Crystal & Symmetry & System & Theory & Remark & Result \\
\hline
Co1 Ge3 La1 & I4mm & r2SCAN-relaxed structure & LAK & - & ρ₀λ product along a (constant mean free path approximation) 22.8 ×10⁻¹⁶ Ω m²; (ρ₀λ)_c, constant mean free path 17.6 ×10⁻¹⁶ Ω m²; ρ×λ figure of merit (constant mean free path, from the isotropic average of the conductivity tensor) 20.7 ×10⁻¹⁶ Ω m² \\
gas-phase reaction Rh(thd)(cod) → Rh(thd) + cod & - & cod: 1,5-cyclooctadiene, thd: 2,2,6,6-tetramethyl-3,5-heptanedionato & PBE0-D3(BJ) & not checked against measurements; the functionals disagree widely; a ground state's spin is unsure & bond dissociation enthalpy at 298 K 373.2 kJ mol⁻¹; entropy change of the reaction at 298 K and 1 bar 216 J/(mol K) \\
freestanding (111)-oriented ZrO$_2$ thin film 5 cation layers thick, cut from the ferroelectric orthorhombic Pca2_1 phase & - & polar axis along c, 1 O per surface replaced by 2 Cl each, per 46 Å² cell & one-shot HSE06 on r2SCAN+rVV10 orbitals and geometries & not checked against measurements; it may have no barrier to the lower form; only metastable; the k-mesh can miss a band edge & electron affinity from the bulk CBM at the positive polar surface 2.42 eV; depth of the bulk conduction band minimum below the vacuum level of the negative polar face 4.02 eV \\
amorphous mixed oxide of indium, gallium and zinc in the atomic proportions 2:1:1 & - & Zn atom (with a share of the trapped electrons; neighbours O at 1.88 and 2.03 Å; H at 1.76 Å; nearest metal In at 2.68 Å; 1.47 Å from the defect) at an O vacancy holding one H (charge -1; as H on metal; the missing O was bonded to 2 In and 2 Zn; nearest metals Zn at 1.5 Å, In at 2.1 Å, In at 2.2 Å, Zn at 2.4 Å and In at 3.4 Å) & r²SCAN & such values missed their lab check; a learned potential made the glass; it may ionize in a larger cell; metals trap two of the electrons, and in HSE06 such forms are almost never as stable as charge +1 & electric quadrupole interaction constant C_Q(⁶⁷Zn) -17.2 MHz; EFG asymmetry parameter η 0.86 \\
gaseous CH3CF2CH3 & - & name: 2,2-difluoropropane & binary-encounter-Bethe (BEB) theory on Hartree-Fock orbitals with an ωB97M-V threshold & not checked against measurements & electron energy at the peak of the ionisation cross section 96 eV \\
reaction SiH$_3$SiH$_2$SiH$_2$* → SiH$_2$SiH$_2$* + SiH$_3$* on Si-terminated MnP-type RhSi(011) (axes b < a < c) & - & - & optB88-vdW//rev-vdW-DF2 & not checked against measurements & ΔE$_r$ (each adsorbed species calculated separately) -0.86 eV \\
dissociation of adsorbed AlHCl2 into adsorbed AlCl2 and an adsorbed H atom on Al-terminated γ-TiAl(110) & - & - & harmonic transition-state theory on RPBE//rev-vdW-DF2 & - & log10 of the forward rate coefficient in s⁻¹ at 200 °C 11.5; log10 of the forward rate coefficient in s⁻¹ at 300 °C 11.8; log10 of the forward rate coefficient in s⁻¹ at 400 °C 12.0; log10 of the reverse rate constant in s⁻¹ at 300 °C, per site at unit coverages 7.9; log10 of the reactive sticking coefficient at 300 °C 0.0 \\
amorphous mixed oxide of indium, gallium and zinc in the atomic proportions 4:2:3 & - & In atom (bonded to 5 O at 2.04 to 2.40 Å), pristine, quenched model 4 & r²SCAN & such values missed their lab check, which had only other elements; a learned potential made the glass & ¹¹⁵In C_Q 266 MHz; EFG asymmetry parameter η 0.56 \\